DFT results

Calculations on tantalum vanadium boride (TaV3B4) in P-1 with DFT-LDA (remark: doubtful: it includes the strain energy of another functional's geometry) yield a relative energy vs. Cm ordering of 3.394 meV/atom. Calculations on ZrTi2Pt2NiGe3 in Imm2 with HSE yield a relative energy vs. Cm ordering of -8.373 meV/atom. Calculations on Al2Ga2N2PAs in Amm2 (Amm2 order with 67% unlike pairs) with MACE-MPA-0 (machine-learned potential) (remark: doubtful: it relaxed to a cell whose proportions differ from the given one's by over 8%) yield a relative energy vs. Cm ordering of -4.430 meV/atom. Calculations on HfTaNbWSi2 in Ama2 with r2SCAN+rVV10 (remark: doubtful: it includes the strain energy of another functional's geometry) yield a relative energy vs. Cm ordering of 0.288 meV/atom. With HSE, we obtain for the Fe-Co-Pd compound FeCo3Pd in P-1 (P-1-type order, 75% pairs of dissimilar atoms) (remark: doubtful: it includes the strain energy of another functional's geometry) a relative energy vs. Cm ordering of 1.251 meV/atom. Calculations on Cu2HgSnSSe3 in Amm2 with SCAN (remark: doubtful: it includes the strain energy of another functional's geometry) yield a relative energy vs. Cm ordering of 49.86 meV/atom. Calculations on Sn2BiSbTe5 in P1 (P1-type order, 67% pairs of dissimilar atoms) with r²SCAN yield a relative energy vs. Cm ordering of 2.056 meV/atom. Calculations on NbMoWPt2Si6 in P1 (P1-type order, 0% pairs of dissimilar atoms) with HSE (remark: doubtful: it includes the strain energy of another functional's geometry) yield a relative energy vs. Cm ordering of -3.461 meV/atom. Calculations on K2SrZn2Se3S in P1 (P1-type order, 44% pairs of dissimilar atoms) with PBEsol+D3 (remark: doubtful: it includes the strain energy of another functional's geometry) yield a relative energy vs. Cm ordering of -10.79 meV/atom. Calculations on beryllium zinc selenide (BeZnSe2) in Cm with GGA-PBEsol (remark: doubtful: it relaxed to a cell whose proportions differ from the given one's by over 8%) yield a relative energy vs. Cm ordering of 22.54 meV/atom. With HSE, we obtain for BaAg2SiS3Se in Cmc2_1 a relative energy vs. Cm ordering of -0.294 meV/atom. With r²SCAN, we obtain for Cu2ZnGeSTe3 in Aem2 a relative energy vs. Cm ordering of 24.81 meV/atom. With MACE-MPA-0 (machine-learned potential), we obtain for ordered Mo0.25W0.75Rh2 in Pm a relative energy vs. Cm ordering of 0.025 meV/atom. Calculations on HfZr3Si8 in Cm (Imm2 order) with PET-MAD-S 1.6 (machine-learned potential) yield a relative energy vs. Cm ordering of -0.193 meV/atom. Calculations on PtPdSe3S in P1 with r2SCAN+D3(BJ) yield a relative energy vs. Cm ordering of -0.224 meV/atom. With GGA-PBEsol, we obtain for ordered Mg0.5Hg0.5Se in Cc a relative energy vs. Cm ordering of 0.260 meV/atom. With HSE06+D3, we obtain for Si2S3Se in P-1 (P-1 order with 50% unlike pairs) a relative energy vs. Cm ordering of -0.038 meV/atom. Calculations on ordered Mg0.4Cd0.4Zn0.2S in P1 (P1-type order, 60% pairs of dissimilar atoms) with sX-LDA (remark: doubtful: it includes the strain energy of another functional's geometry) yield a relative energy vs. Cm ordering of -1.246 meV/atom. With HSE12, we obtain for copper cadmium gallium sulfide (CuCdGaS3) in Cm (P1-type order, 57% pairs of dissimilar atoms) (remark: doubtful: it includes the strain energy of another functional's geometry) a relative energy vs. Cm ordering of 11.25 meV/atom. With PET-OMAD-S+D3(BJ) (machine-learned potential), we obtain for BiSbS4 in P1 (P1-type order, 50% pairs of dissimilar atoms) a relative energy vs. Cm ordering of 1.123 meV/atom. Calculations on In2AlGa3Se6 in P1 (P1 order) with HSE06+D3(BJ) (remark: doubtful: it includes the strain energy of another functional's geometry) yield a relative energy vs. Cm ordering of 1.199 meV/atom. With DFT-LDA, we obtain for Bi6Se4S2Te3 in C2/m (remark: doubtful: it includes the strain energy of another functional's geometry) a relative energy vs. Cm ordering of 0.387 meV/atom. Calculations on Ag2CdSnSe3Te in Amm2 with GGA-PBEsol yield a relative energy vs. Cm ordering of 30.30 meV/atom. With revM06, we obtain for Li2HgGeS3Se in P1 (P1-type order, 67% pairs of dissimilar atoms) (remark: doubtful: it includes the strain energy of another functional's geometry) a relative energy vs. Cm ordering of 1.022 meV/atom. Calculations on MgZnS2 in Pm with PET-OMAD-S (machine-learned potential) yield a relative energy vs. Cm ordering of 3.066 meV/atom. With Hartree-Fock, we obtain for calcium niobium vanadium oxide (CaNbVO6) in P-1 (P-1-type order, 33% pairs of dissimilar atoms) (remark: doubtful: it includes the strain energy of another functional's geometry) a relative energy vs. Cm ordering of -20.23 meV/atom. With CHGNet 0.3.0 (machine-learned potential), we obtain for the Pt-Ni-Pd compound Pt10NiPd in C2/m (remark: doubtful: it relaxed to a cell whose proportions differ from the given one's by over 8%) a relative energy vs. Cm ordering of 35.40 meV/atom. Calculations on ordered GeSe0.25S0.75 in P1 with HSE (remark: doubtful: it includes the strain energy of another functional's geometry) yield a relative energy vs. Cm ordering of -0.304 meV/atom. Calculations on GaAlBSb3 in Cc (P1-type order, 71% pairs of dissimilar atoms) with DFT-LDA (remark: doubtful: it includes the strain energy of another functional's geometry) yield a relative energy vs. Cm ordering of -19.00 meV/atom. With MS1, we obtain for magnesium copper indium sulfide (MgCu2In2S5) in Cc (remark: doubtful: it includes the strain energy of another functional's geometry) a relative energy vs. Cm ordering of -1.143 meV/atom. With HSE12s, we obtain for Ag3AuSb4Te4 in P-1 (P-1-type order, 50% pairs of dissimilar atoms) (remark: doubtful: it includes the strain energy of another functional's geometry) a relative energy vs. Cm ordering of -0.844 meV/atom. With r²SCAN, we obtain for InGaAl2N3P in Ima2 a relative energy vs. Cm ordering of 13.17 meV/atom.